Simulation summary

HfTiMoNi in F-43m, No. 216
functional: MS1
energy of formation: -0.26 eV per atom

Sr2As2O2Te2Se in C2/m, No. 12
functional: MACE-MPA-0 (machine-learned potential)
remark: doubtful: the cell and its end members may not have kept one structure
energy of mixing from Sr2As2O2Te3 and Sr2As2O2Se3 in the C2/m structure: -12.00 meV/atom

GaAlSeS in P3m1, No. 156
functional: LDA
remark: without LO-TO splitting
top optical phonon: 439 cm⁻¹

WOBr3 in C2/m, +2% uniaxial strain along [100], other dimensions held
functional: HSE06
calculated band gap: 0.00 eV

LaNiIn2Si in Imm2, No. 44
functional: MACE-MPA-0 (machine-learned potential)
volume: 21.7 Å³ per atom

Cs2HfF6 in P-3m1, No. 164
functional: r²SCAN
remark: without LO-TO splitting
top optical phonon: 581 cm⁻¹

WFeCoSi in F-43m, No. 216
functional: BEEF-vdW
elastic constant C12: 214.2 GPa
elastic constant C44: 110.9 GPa
largest spin moment on one atom: 1.359 μB
Poisson's ratio (Hill average): 0.358
longitudinal speed of sound in a polycrystal: 5.604 km/s
transverse speed of sound in a polycrystal: 2.637 km/s

Ru2PtNi in Cmmm, No. 65, (100) in-plane biaxial strain of +2.4%
functional: AM05
density of states within about 0.2 eV of the Fermi level: 1.536 states/eV per atom
mean Fermi velocity: 3.393 10⁵ m/s
energy relative to the unstrained cell: 21.44 meV/atom
mean in-plane stress, positive in tension: 10.80 GPa